According to PBEsol, the (111) surface of L12 Ag3Au [Pm-3m] (4.7 Å film) has an electron work function of 4.71 eV.
At the PBE level, PbCaGe [#216] shows a cell parameter a of 7.194 angstrom, a theoretical density of 5.708 g/cm3, an average nearest-neighbor distance ⟨d_NN⟩ of 3.115 angstrom and an average bond length from Pb to its 4 closest atoms of 3.115 angstrom.
According to r2SCAN, a silicon substitutional on aluminum (next to 4 Cu and 4 Ir) in Al3CuCoIr [#99] (site fraction 1/12) has a ΔE_sub of 1.05 eV.
At the MACE-MPA-0 (machine-learned potential) level, Cd3ZnO4 [#215] shows a volume per atom of 15.7 Å^3/atom.
According to LDA, a tin substitutional on titanium in NbTiSr2O6 [#123] (site fraction 1/4) has a cell parameter a of 5.579 angstrom, a c lattice constant of 3.944 angstrom, an average bond length at the dopant site (6 nearest neighbors) of 2.009 angstrom and a change in cell volume per atom of 1.704 %.
At the HSE06+D3(BJ) level, Li2ClF [#123] (remark: doubtful: the cells may differ in a second way, such as a distortion that only some of them made, so their differences needn't come from the stated change) shows a calculated E_g of 8.08 eV.
According to BLYP, a neutral native silicon interstitial in SnSi3Ge4 [#38] (32-atom host supercell, chemical potentials taken from the elemental phases) (remark: doubtful: it includes the strain energy of another functional's geometry) has a formation energy E_f of 4.19 eV.
At the LAK level, a tungsten substitutional on vanadium in rutile VO2 (site fraction 1/8) (remark: doubtful: it includes the strain energy of another functional's geometry) shows a ΔE_sub of 0.41 eV.
At the PBE level, a thin film exposing the (001) face of ZrGeO4 (thickness ≈ 11 Å, S substituted for the outermost O) shows an electron affinity χ of 4.93 eV.
According to SevenNet-0+D3(BJ) (machine-learned potential), the (11-20) surface of LiBiO3 [R-3c] (10.8 Å film) has a specific surface energy of 1.22 J m⁻².
According to PET-OMAD-S (machine-learned potential), the (001) face of CuAl2 [#12] (film 18.0 angstroms in thickness) has a specific surface energy of 0.84 J m⁻².
At the LAK level, a germanium substitutional on indium (next to 4 P) in Ga2In2P3As [#160] (site fraction 1/8) (remark: doubtful: it includes the strain energy of another functional's geometry) shows a ΔE_sub of 1.62 eV.
At the LDA level, the (11-20) surface of In3P2As [P3m1] (6.3 Å film) (remark: doubtful: it includes the strain energy of another functional's geometry) shows a specific surface energy of 0.76 J m⁻².
According to RPBE, a thin film exposing the (0001) face of Ag (thickness ≈ 7 Å, Au substituted for the outermost Ag) has an electron work function of 4.84 eV.
At the PBE level, Al5Sb4As [I-4] (remark: doubtful) shows a m_e* of 0.08 m0.
According to PBEsol, the (110) surface of PtCuO2 [Pmna] (4.9 Å film) has an average nearest-neighbor distance ⟨d_NN⟩ of 1.899 angstrom, a separation of the film's two opposite outermost atomic planes of 3.169 angstrom and a shortest interatomic distance of 1.849 angstrom.